r2SCAN+rVV10 predicts that Sn-substituted Pca2₁ ZrO$_{2}$, 6.25% of cation sites ((001) layer under equibiaxial strain of -2%, one Zr$_{30}$Sn$_{2}$O$_{64}$ special quasi-random cell, domain-wall-free switching with interchange of spacer and polar sublayers) (remark: not checked against measurements) has a polarisation switching barrier of 46.3 meV per formula unit, a ΔE between final and initial polarization states, E$_{final}$ − E$_{initial}$, with dopants kept on their original sites of 0.0 meV per formula unit and a switched charge density along c divided by two (P$_{s}$) of 59.4 μC/cm2.

LDA gives wurtzite ZnO co-doped with Li (16.7% of cation sites) and Sc (16.7% of cation sites) (zero external stress, single Zn$_{32}$Li$_{8}$Sc$_{8}$O$_{48}$ SQS cell, concerted ferroelectric switching via layered hexagonal geometry) (remark: not checked against measurements) a polarisation switching barrier of 28.3 meV per formula unit, a ΔE between final and initial polarization states, E$_{final}$ − E$_{initial}$, with dopants kept on their original sites of 3.9 meV per formula unit and a switched charge density along c divided by two (P$_{s}$) of 68.6 μC/cm2.

LDA gives polar orthorhombic (Pca21) Hf0.5Zr0.5O2 with Ba on 6.25% of the cation sites and compensating vacancies on 3.12% of the O sites ((111) film at 0% biaxial strain, one quasi-random Hf15Zr15Ba2O62 cell, lowest unconstrained path found for polarization reversal in 32 formula units) (remark: not checked against measurements; the path passes a structure below both polar states) a polarisation switching barrier of 23.2 meV per formula unit.

r2SCAN predicts that polar orthorhombic (Pca21) HfO2 with La on 6.25% of the cation sites and Ta on 6.25% of the cation sites ((001) film at -2% biaxial strain, one quasi-random Hf28La2Ta2O64 cell, lowest unconstrained path found for polarization reversal in 32 formula units) (remark: not checked against measurements) has a polarisation switching barrier of 34.2 meV per formula unit.